crystal & space group & theory & calculated band gap with spin-orbit coupling [eV] \\
\hline
Ti6Rh5Au & Immm & DFT (r2SCAN) & 0.00 \\
HfGaAl6 & Cmmm & DFT (r2SCAN) & 0.00 \\
Sn$_3$HgSbP & #11 & hybrid DFT (HSE06) & 0.00 \\
Au$_2$LaCa$_2$ & #59 & DFT (r2SCAN) & 0.00 \\